Calculated properties

Calculations on cubic FeBiO3 with PBEsol yield a heat of formation of -1.15 eV per atom.